We ran DFT-r2SCAN on the (C_O–Sc_Hf) defect complex in HfZrO4 (Pc) (polar orthorhombic phase, Hf and Zr in alternate (001) planes, charge +2, at a 3-fold site of O, C1 symmetry, local vibrational mode: the 2nd highest of 2, mainly a stretch of O-C) (remark: its lab check passed, but had no case like this) and found that its isotope shift of the harmonic wavenumber (¹³C in place of ¹²C at the defect's C) is -21.9 cm-1 and its isotope shift of the harmonic wavenumber (¹⁸O in place of ¹⁶O at an O 1.42 Å from the defect's C) is -15.1 cm-1.
We ran DFT-r2SCAN on B on Ga's site next to interstitial N in wurtzite GaN (P63mc) (charge +1, Cs symmetry, local vibrational mode: the 5th highest of 8, in a phonon gap) (remark: its lab check passed, but had no case like this) and found that its isotope shift of the harmonic wavenumber (¹⁵N in place of ¹⁴N at the defect's N) is -2.8 cm-1 and its isotope shift of the harmonic wavenumber (¹⁰B in place of ¹¹B at the defect's B) is 1.4 cm-1.